At the r²SCAN level, TiCa3OS4 (space group P4/mmm, tetragonal) shows a formation energy per atom of -2.20 eV atom⁻¹. According to r²SCAN+rVV10, Ta2CoS6 (space group P-1, triclinic) has a formation energy per atom of -0.94 eV atom⁻¹. At the r²SCAN+U level, HfTiF6 (space group Fm-3m) shows a formation energy per atom of -3.79 eV atom⁻¹. According to r²SCAN+rVV10, SnN2O6 (space group P21, monoclinic) has a formation energy per atom of -0.76 eV atom⁻¹. According to r²SCAN+rVV10, Be3HgO4 (space group Cm, monoclinic) has a formation energy per atom of -2.33 eV atom⁻¹. At the r²SCAN+rVV10 level, GeB2Se5 (space group C2/c, monoclinic) shows a formation energy per atom of -0.14 eV atom⁻¹. According to r²SCAN+rVV10, Zr2Sc5S8 (space group I4/mmm, tetragonal) has a formation energy per atom of -2.07 eV atom⁻¹. At the r²SCAN+rVV10 level, Sn2GeO6 (space group P4222, tetragonal) shows a formation energy per atom of -1.73 eV atom⁻¹. According to r²SCAN, FeMn2S3 (space group I-4m2, tetragonal) has a formation energy per atom of -0.91 eV atom⁻¹. At the r²SCAN level, WCr2N3 (space group P63/mmc, hexagonal) shows a formation energy per atom of -0.69 eV atom⁻¹. According to r²SCAN+rVV10, Ag4P3 (space group P1, triclinic) has a formation energy per atom of 0.01 eV atom⁻¹. According to r²SCAN, NbCu5O4 (space group P4/n, tetragonal) (no spin) has a formation energy per atom of -0.97 eV atom⁻¹.